{"formula": "KMgBO3", "sg": "P2_13", "xc": "HSE06", "theoretical least direct gap [eV]": 6.37}
{"formula": "magnesium gallium oxide (Mg2Ga2O5)", "sg": "P2_1", "xc": "G0W0 with the Bethe-Salpeter equation (from r2SCAN)", "energy of the lowest direct exciton by G0W0 and the Bethe-Salpeter equation [eV]": 5.36, "theoretical binding energy of the exciton that the optical gap counts [eV]": 0.59}
{"formula": "lithium platinum hydride (Li2PtH2)", "sg": "I4/mmm", "case": "wavelength: 633, thickness: 10", "xc": "r²SCAN", "redness a*": -1, "yellowness b*": 4, "chroma C*": 4, "share of sunlight that a flat surface absorbs [%]": 37, "transmittance of daylight through a film 10 nm thick [%]": 82, "width of the hyperbolic range of photon energy [eV]": 2.62}
{"formula": "strontium aluminum oxide (Sr4Al6O13)", "sg": "I-43m", "xc": "HSE06", "theoretical band gap [eV]": 4.93}
{"formula": "calcium manganese nickel germanide (CaMnNiGe2)", "sg": "P4/nmm", "xc": "r²SCAN", "largest atomic moment [μB]": 3.66, "magnetisation [T]": 0.00, "size of the spin polarisation at Fermi level [%]": 0.0, "lead of parallel spins over the best other order [meV per magnetic atom]": -193}
{"formula": "lanthanum magnesium germanide (La6MgGe)", "sg": "Fm-3m", "xc": "PBEsol", "energy of formation [eV/atom]": -0.21}
{"formula": "sodium palladium hydride (Na2PdH5)", "sg": "P4/mmm", "xc": "r²SCAN", "energy of formation [eV/atom]": -0.26}
{"formula": "NaBiSb2Te2", "sg": "P3m1", "xc": "r²SCAN", "energy of formation [eV/atom]": -0.37}
{"formula": "KBOS", "sg": "P-6", "case": "wavelength: 1550", "xc": "at 1550 nm, LDA carried to HSE06's gap by Miller's rule", "largest phase-matched effective d at 1550 nm [pm/V]": 1.54, "phase-matched d²/n³ at 1550 nm [pm²/V²]": 0.554, "powder's d at 1550 nm [pm/V]": 1.20, "largest d for like polarisations at 1550 nm [pm/V]": 1.74}
{"formula": "ScAlCO", "sg": "R-3m", "xc": "an independent-particle absorption spectrum (r2SCAN+rVV10, shifted to HSE06's gap)", "limiting solar efficiency of a film 100 nm thick [%]": 1.9, "birefringence at 589 nm": 0.167, "refractive index at 589 nm": 2.88, "theoretical height of the onset of absorption above the band gap [eV]": 1.73}
{"formula": "KPdTlAs2", "sg": "Cmcm", "xc": "r2SCAN+rVV10", "lowest optical vibration at Γ [cm⁻¹]": 27, "highest vibration at Γ, with the longitudinal shift [cm⁻¹]": 276}
{"formula": "Mo3Zn", "sg": "Pm-3n", "xc": "isotropic Eliashberg theory in PBEsol", "superconducting temperature by isotropic Eliashberg theory [K]": 4.8}
{"formula": "Si6ICl2", "sg": "C2/m", "xc": "r2SCAN+rVV10", "density [g/cm³]": 2.72, "energy above competing phases [meV/atom]": 62, "cohesive energy [eV/atom]": 4.08}
{"formula": "Ti-Co-Ga compound Ti2CoGa8", "sg": "P4/mmm", "xc": "r²SCAN", "energy of formation [eV/atom]": -0.33}
{"formula": "sodium hydrosulfide", "sg": "R3m", "xc": "the Bethe-Salpeter equation (on r2SCAN's bands)", "binding energy of the lowest singlet exciton by the Bethe-Salpeter equation [eV]": 0.581, "height of the first bright exciton above the lowest singlet [meV]": 0.000, "total oscillator strength of the first bright exciton [per nm³]": 3.44, "best-polarised oscillator strength of the first bright exciton [per nm³]": 5.2}
{"formula": "AuBr2Cl", "sg": "C2/m", "xc": "r2SCAN+rVV10", "energy of formation [eV/atom]": -0.23}